DFT results

compound & space group & functional & heat of formation [eV per atom] \\
\hline
Bi$_{2}$Sn$_{2}$Te$_{5}$ & P-3m1 & r²SCAN+rVV10 & -0.26 \\
Sc$_{4}$B & P-3m1 & r²SCAN & -0.24 \\
Fe2PdSn & I4/mmm & r²SCAN & -0.05 \\
VMoF$_{8}$ & P2$_{1}$/c & r²SCAN+U+rVV10 & -2.80 \\